Q: What does PBEsol give for KFeSe$_2$ (C2/c, monoclinic) ((001) plane strained biaxially by +1.5%, remaining dimensions unchanged)?
A: The mean distance to the closest neighbouring atom is 2.569 angstrom, the shortest bond length from Se to its first coordination sphere is 2.312 angstrom and the maximum distance from Se to its first-shell neighbors is 2.321 angstrom.

Q: What does PBEsol give for an isolated sheet of VCrCl$_6$ (+1% in-plane uniaxial strain perpendicular to the shortest lattice vector, other dimensions fixed) (remark: doubtful: the cells may differ in a second way, such as a distortion that only some of them made, so their differences needn't come from the stated change)?
A: The mean distance to the closest neighbouring atom is 2.328 angstrom, the vertical height h between the lowest and highest atoms is 2.689 angstrom, the shortest bond length from Cl to its first coordination sphere is 2.321 angstrom and the maximum distance from Cl to its first-shell neighbors is 2.388 angstrom.